DFT results

underdense amorphous InGaZnO<sub>4</sub> of density 4.75 g/cm³, Zn atom (bonded to 4 O; 2.66 Å from the defect) at interstitial H (charge -1; as H on metal; nearest metals Ga at 1.6 Å, In at 2.3 Å, Zn at 2.7 Å, Ga at 3.0 Å and Ga at 3.0 Å); DFT (r2SCAN) (remark: not checked against measurements; a learned potential made the glass; usually not the lowest form at this charge; includes a lasting rearrangement of the glass; without the cell's charged background, about 0.2 eV higher per unit of positive charge; with the core hole its sign may differ); Zn 1s binding energy shift in the initial-state approximation, relative to the Zn mean in the pristine film: -0.19 eV; ΔE<sub>B</sub>(Zn 1s, initial state) with respect to the same site in the defect-free cell: -0.27 eV